First-principles data

La₂ZnO₄ (#64) by r²SCAN+rVV10 -> bulk modulus B_0 141 GPa
CsSmO2 (P63/mmc) by DFT-r2SCAN (remark: 4f moments left out) -> net spin moment 0.00 μB per atom